DFT results

According to RPBE on rescaled PBEsol geometries, the step along [010] on the (100) surface of cubic W (Im3̄m, cubic) (vicinal model: unreconstructed (901), single-height steps, terrace width = 14.2 Å) (remark: rough, as it depends on the slab's thickness; such dipoles came out smaller than the few measured ones) has a step dipole moment per period (positive if it lowers the work function) of 0.032 D.
According to RPBE on r²SCAN geometries, Cdᵢ in cubic HfN (Fm3̄m, cubic) (remark: not checked against measurements; it pushes an atom of N off its site) has a solution energy (against bulk Cd) of 11.81 eV.
At the DFT-HSE06 level, Li_{Ga} in beta-Ga₂O₃ (charge +1, spin 3/2, on the Ga site with 4 O at a mean 1.84 Å, about Cs symmetry, nucleus: O with 3 Ga at 1.85 to 2.01 Å, 4.91 Å from the atom with the most spin, mean of 2 alike) (remark: the ground state is unsure) shows a principal ¹⁷O hyperfine value (smallest in size) of -3.78 MHz, a principal ¹⁷O hyperfine value (middle in size) of -3.86 MHz, a principal ¹⁷O hyperfine value (largest in size) of -29.2 MHz and a core-polarization part of the isotropic ¹⁷O hyperfine coupling of 7.13 MHz.
At the DFT-HSE06 level, Ge_{Y} in C-type Y₂O₃ (charge 0, spin 1/2, on the Y site with 6 O at a mean 2.28 Å, about C3 symmetry, nucleus: O with 3 Y at 2.17 to 2.23 Å, 2.62 Å from the atom with the most spin, mean of 3 alike) (remark: this charge is never the stable one) shows an isotropic ¹⁷O hyperfine coupling a of -38.3 MHz, an axial ¹⁷O hyperfine coupling b (A∥ = a + 2b) of -8.50 MHz, a quadrupole coupling eQVzz/h of ¹⁷O of -1.83 MHz, a field-gradient asymmetry η of 0.11, a net spin on the atom (in its Voronoi cell) of 0.066 electrons and a net s spin on the atom (in its PAW sphere) of 0.005 electrons.